First-principles data

Q: What does PBEsol give for tetragonal CaNiN [P42/mmc] (remark: not checked against measurements)?
A: The total Fermi surface area, summed over both spins is 21.9 Å⁻², the ⟨vF⟩ is 4.55 ×10⁵ m/s and the N(EF) is 0.432 states/(eV atom).

Task: estimate the r2SCAN result for LuPdIn [P-62m] (remark: not checked against measurements).
Answer: total Fermi surface area, summed over both spins 20.2 Å⁻², ⟨vF⟩ 5.29 ×10⁵ m/s and N(EF) 0.676 states/(eV atom)

Task: estimate the PBEsol result for L12 HfIr3 (remark: not checked against measurements).
Answer: total Fermi surface area, summed over both spins 39.0 Å⁻², ⟨vF⟩ 5.93 ×10⁵ m/s and N(EF) 0.774 states/(eV atom)

Q: What does r2SCAN give for tetragonal YAu2Si2 [I4/mmm] (remark: not checked against measurements)?
A: The total Fermi surface area, summed over both spins is 17.8 Å⁻², the ⟨vF⟩ is 8.82 ×10⁵ m/s and the N(EF) is 0.246 states/(eV atom).

Task: estimate the r2SCAN with spin–orbit coupling result for orthorhombic MgAlSi [Pnma] (remark: not checked against measurements).
Answer: total Fermi surface area, summed over both spins 20.6 Å⁻², ⟨vF⟩ 9.85 ×10⁵ m/s and N(EF) 0.250 states/(eV atom)

Task: estimate the r2SCAN with spin–orbit coupling result for tetragonal LuPt2Si2 [I4/mmm] (remark: not checked against measurements; the lattice has imaginary phonons at 295 K in one or more functionals).
Answer: total Fermi surface area, summed over both spins 24.9 Å⁻², ⟨vF⟩ 5.90 ×10⁵ m/s and N(EF) 0.494 states/(eV atom)

Q: What does RPBE give for Heusler Rh2CuSn [Fm-3m] (remark: not checked against measurements)?
A: The total Fermi surface area, summed over both spins is 21.6 Å⁻², the ⟨vF⟩ is 6.52 ×10⁵ m/s and the N(EF) is 0.456 states/(eV atom).

Task: estimate the LAK result for 2H Cu3Al martensite (with lattice parameters ordered a < b) (remark: not checked against measurements).
Answer: total Fermi surface area, summed over both spins 39.1 Å⁻², ⟨vF⟩ 10.5 ×10⁵ m/s and N(EF) 0.303 states/(eV atom)

Q: What does LAK give for cubic OsAl [Pm-3m] (remark: not checked against measurements)?
A: The total Fermi surface area, summed over both spins is 54.1 Å⁻², the ⟨vF⟩ is 8.36 ×10⁵ m/s and the N(EF) is 0.611 states/(eV atom).

Task: estimate the PBEsol result for ScOs2 [P63/mmc] (remark: not checked against measurements).
Answer: total Fermi surface area, summed over both spins 29.7 Å⁻², ⟨vF⟩ 3.62 ×10⁵ m/s and N(EF) 0.923 states/(eV atom)

Task: estimate the HSE06 result for CaF2-type CoSi2 (remark: not checked against measurements).
Answer: total Fermi surface area, summed over both spins 32.9 Å⁻², ⟨vF⟩ 9.98 ×10⁵ m/s and N(EF) 0.261 states/(eV atom)

Q: What does LAK give for beta-WB [Cmcm] (remark: not checked against measurements)?
A: The total Fermi surface area, summed over both spins is 42.3 Å⁻², the ⟨vF⟩ is 8.33 ×10⁵ m/s and the N(EF) is 0.366 states/(eV atom).

Q: What does r2SCAN with spin–orbit coupling give for β-AuCd (remark: not checked against measurements; the lattice has imaginary phonons at 295 K in one or more functionals)?
A: The total Fermi surface area, summed over both spins is 32.5 Å⁻², the ⟨vF⟩ is 15.5 ×10⁵ m/s and the N(EF) is 0.247 states/(eV atom).

Task: estimate the TASK result for theta-CuGa2 (remark: not checked against measurements).
Answer: total Fermi surface area, summed over both spins 29.5 Å⁻², ⟨vF⟩ 13.5 ×10⁵ m/s and N(EF) 0.215 states/(eV atom)

Q: What does HSE06 give for ZrSi2-type HfSi2 (remark: not checked against measurements)?
A: The total Fermi surface area, summed over both spins is 13.7 Å⁻², the ⟨vF⟩ is 7.95 ×10⁵ m/s and the N(EF) is 0.191 states/(eV atom).

Q: What does LAK give for tetragonal Al4Ca [I4/mmm] (remark: not checked against measurements)?
A: The total Fermi surface area, summed over both spins is 15.5 Å⁻², the ⟨vF⟩ is 8.55 ×10⁵ m/s and the N(EF) is 0.269 states/(eV atom).

Q: What does RPBE give for cubic Cu2TiAl [Fm-3m] (remark: not checked against measurements)?
A: The total Fermi surface area, summed over both spins is 25.8 Å⁻², the ⟨vF⟩ is 4.98 ×10⁵ m/s and the N(EF) is 0.457 states/(eV atom).

Q: What does HSE06 give for L11 PtCu [R-3m] (remark: not checked against measurements)?
A: The total Fermi surface area, summed over both spins is 36.3 Å⁻², the ⟨vF⟩ is 10.8 ×10⁵ m/s and the N(EF) is 0.291 states/(eV atom).

Q: What does PBEsol give for hexagonal SrAu5 [P6/mmm] (remark: not checked against measurements)?
A: The total Fermi surface area, summed over both spins is 21.9 Å⁻², the ⟨vF⟩ is 9.63 ×10⁵ m/s and the N(EF) is 0.321 states/(eV atom).

Q: What does r2SCAN give for alpha-MoSi2 (remark: not checked against measurements)?
A: The total Fermi surface area, summed over both spins is 5.19 Å⁻², the ⟨vF⟩ is 6.43 ×10⁵ m/s and the N(EF) is 0.0684 states/(eV atom).

Task: estimate the r2SCAN with spin–orbit coupling result for LuRu3B2 [P6/mmm] (remark: not checked against measurements; the lattice has imaginary phonons at 295 K in one or more functionals).
Answer: total Fermi surface area, summed over both spins 26.5 Å⁻², ⟨vF⟩ 4.46 ×10⁵ m/s and N(EF) 0.587 states/(eV atom)

Q: What does r2SCAN with spin–orbit coupling give for D022 Al3V (D0_22 structure) (remark: not checked against measurements)?
A: The total Fermi surface area, summed over both spins is 3.28 Å⁻², the ⟨vF⟩ is 2.55 ×10⁵ m/s and the N(EF) is 0.196 states/(eV atom).

Q: What does PBEsol give for B19 MoRh (remark: not checked against measurements; the lattice has imaginary phonons at 295 K in one or more functionals)?
A: The total Fermi surface area, summed over both spins is 48.4 Å⁻², the ⟨vF⟩ is 6.26 ×10⁵ m/s and the N(EF) is 0.734 states/(eV atom).

Task: estimate the r2SCAN result for orthorhombic Al3Ni [Pnma] (remark: not checked against measurements).
Answer: total Fermi surface area, summed over both spins 20.1 Å⁻², ⟨vF⟩ 7.63 ×10⁵ m/s and N(EF) 0.271 states/(eV atom)

Q: What does LAK give for theta-CuAl2 (remark: not checked against measurements)?
A: The total Fermi surface area, summed over both spins is 38.4 Å⁻², the ⟨vF⟩ is 12.1 ×10⁵ m/s and the N(EF) is 0.309 states/(eV atom).

Task: estimate the LAK result for L12 Zr3Al (remark: not checked against measurements).
Answer: total Fermi surface area, summed over both spins 21.2 Å⁻², ⟨vF⟩ 4.05 ×10⁵ m/s and N(EF) 0.701 states/(eV atom)

Task: estimate the PBEsol result for B2 PdBe [Pm-3m] (remark: not checked against measurements; the lattice has imaginary phonons at 295 K in one or more functionals).
Answer: total Fermi surface area, summed over both spins 37.9 Å⁻², ⟨vF⟩ 8.34 ×10⁵ m/s and N(EF) 0.534 states/(eV atom)

Q: What does TASK give for cubic CaCu4In [F-43m] (remark: not checked against measurements)?
A: The total Fermi surface area, summed over both spins is 25.8 Å⁻², the ⟨vF⟩ is 6.68 ×10⁵ m/s and the N(EF) is 0.443 states/(eV atom).

Task: estimate the LAK result for trigonal Ni2Ga3 [P-3m1] (remark: not checked against measurements).
Answer: total Fermi surface area, summed over both spins 21.8 Å⁻², ⟨vF⟩ 8.48 ×10⁵ m/s and N(EF) 0.243 states/(eV atom)

Task: estimate the r2SCAN with spin–orbit coupling result for hexagonal NbAu2 [P6/mmm] (remark: not checked against measurements; the lattice has imaginary phonons at 295 K in one or more functionals).
Answer: total Fermi surface area, summed over both spins 17.4 Å⁻², ⟨vF⟩ 7.78 ×10⁵ m/s and N(EF) 0.264 states/(eV atom)

Task: estimate the PBEsol result for A15 Mo3Ir (remark: not checked against measurements; the lattice has imaginary phonons at 295 K in one or more functionals).
Answer: total Fermi surface area, summed over both spins 37.6 Å⁻², ⟨vF⟩ 3.77 ×10⁵ m/s and N(EF) 1.21 states/(eV atom)

Task: estimate the r2SCAN with spin–orbit coupling result for B19 WIr (remark: not checked against measurements).
Answer: total Fermi surface area, summed over both spins 36.1 Å⁻², ⟨vF⟩ 6.22 ×10⁵ m/s and N(EF) 0.587 states/(eV atom)